| compound | case | theory | remark | parent-crystal ΔE vs. bulk monoclinic (P21/c) [meV per cation] |
|---|---|---|---|---|
| polar o-HfO2 (011) (bulk Pmn2_1, free-standing slab, 2 cation layers) | hkl for a 3.4 × 5.1 × 3.8 Å cell, adsorbate-free, P+ and P− faces assigned as cut | LDA on r2SCAN+rVV10 geometries | not checked against measurements | 101.0 |
| substrate-free ZrO2 film with a thickness of 8 cation layers, cut parallel to the (101) plane of the polar Pca21 crystal | polar axis c, with 1 × (3 O replaced by 2 N) on each face per 37 Å² cell, faces named by its polarization as cut | LDA on r2SCAN+rVV10 geometries | not checked against measurements | 40.1 |
| substrate-free Hf0.5Zr0.5O2 film with a thickness of 8 cation layers, cut parallel to the (011) plane of the polar Pca21 crystal | polar axis c, Hf and Zr in alternate planes, with 1 × (O replaced by NH) on each face per 37 Å² cell, faces named by its polarization as cut | r2SCAN+rVV10 | not checked against measurements | 38.7 |